beta-Ga2O3 (C2/m), Li on Ga's site next to a vacancy of O, charge -1, spin 1/2, on the O site with 3 Ga at a mean 1.91 Å and the Ga site with 6 O at a mean 2.00 Å, about C1 symmetry, nucleus: O with 3 Ga at 1.84 to 1.95 Å, 3.53 Å from the atom with the most spin | PBEsol on HSE06 geometries (remark: this charge is never the stable one) | ¹⁷O isotropic hyperfine coupling constant -14.4 MHz | anisotropic ¹⁷O hyperfine coupling constant b (A∥ = a + 2b) -2.21 MHz | electric quadrupole interaction constant eQV_zz/h of O-17 5.74 MHz | ∫(ρ↑ − ρ↓) dV over the atom's Voronoi cell 0.019 electrons
HfZrO4 (Pc), Zn on Hf's site, polar orthorhombic phase, Hf and Zr in alternate (001) planes, charge -1, spin 1/2, about C1 symmetry, nucleus: O with 2 Hf at 2.02 to 2.22 Å and 1 Zr at 2.17 Å, 2.59 Å from the atom with the most spin | HSE06 (remark: this charge is never the stable one) | ¹⁷O isotropic hyperfine coupling constant -14.1 MHz | anisotropic ¹⁷O hyperfine coupling constant b (A∥ = a + 2b) -12.7 MHz | electric quadrupole interaction constant eQV_zz/h of O-17 1.85 MHz | η_EFG 0.73 | ∫(ρ↑ − ρ↓) dV over the atom's Voronoi cell 0.072 electrons | atomic s spin population ρ_s (PAW sphere) 0.002 electrons
m-HfO₂, complex formed by a niobium-on-hafnium substitution and a silicon-on-hafnium substitution (Nb_Hf–Si_Hf), charge -1, spin 1, about C1 symmetry, nucleus: O with 3 Hf at 2.11 to 2.24 Å and 1 Nb at 2.22 Å, 2.22 Å from the atom with the most spin | r2SCAN on HSE06 geometries (remark: in a test radical the isotropic part was over 25% off the all-electron value) | ¹⁷O isotropic hyperfine coupling constant -2.60 MHz | anisotropic ¹⁷O hyperfine coupling constant b (A∥ = a + 2b) 1.64 MHz
monoclinic ZrO₂ (No. 14), complex formed by a lanthanum-on-zirconium substitution and a nitrogen-on-oxygen substitution (La_Zr–N_O), charge +3, spin 1/2, on the O site with 3 Zr at a mean 2.09 Å, about C1 symmetry, nucleus: O with 1 N at 1.36 Å and 3 Zr at 2.30 to 2.36 Å, 1.36 Å from the atom with the most spin | DD-PBE0 on HSE06 geometries | ¹⁷O isotropic hyperfine coupling constant -13.4 MHz | anisotropic ¹⁷O hyperfine coupling constant b (A∥ = a + 2b) -23.8 MHz | electric quadrupole interaction constant eQV_zz/h of O-17 -12.1 MHz | ∫(ρ↑ − ρ↓) dV over the atom's Voronoi cell 0.125 electrons
α-Al₂O₃, complex formed by a carbon-on-oxygen substitution and a fluorine-on-oxygen substitution (C_O–F_O), charge 0, spin 1/2, about C1 symmetry, nucleus: O with 4 Al at 1.82 to 1.98 Å, 2.78 Å from the atom with the most spin | PBEsol on HSE06 geometries | ¹⁷O isotropic hyperfine coupling constant -22.6 MHz | anisotropic ¹⁷O hyperfine coupling constant b (A∥ = a + 2b) -5.67 MHz | electric quadrupole interaction constant eQV_zz/h of O-17 2.07 MHz | ∫(ρ↑ − ρ↓) dV over the atom's Voronoi cell 0.040 electrons
quartz (SiO₂) (No. 154), complex formed by a boron-on-silicon substitution and a sulfur-on-oxygen substitution (B_Si–S_O), charge +2, spin 1/2, about C1 symmetry, nucleus: O with 2 Si at 1.59 to 1.63 Å, 3.81 Å from the atom with the most spin | DD-PBE0 on HSE06 geometries | ¹⁷O isotropic hyperfine coupling constant -2.86 MHz | anisotropic ¹⁷O hyperfine coupling constant b (A∥ = a + 2b) -0.62 MHz | electric quadrupole interaction constant eQV_zz/h of O-17 -5.69 MHz | ∫(ρ↑ − ρ↓) dV over the atom's Voronoi cell 0.003 electrons